Calculated properties

AM05 gives the Ge2Si(1 0 1) surface (space group I41/amd) (3.9 Å film, hydrogen-capped) a theoretical minimum vertical band gap of 2.244 eV.

SOGGA11 gives a neutral molybdenum monovacancy (V_Mo) (site 4 of 4) in ordered MoS1.75Te0.25 (space group P3m1) (36-atom cell) (remark: doubtful) a M_tot per cell of 0.135 μ_B and a largest local magnetic moment (spin contribution) of 0.031 μ_B.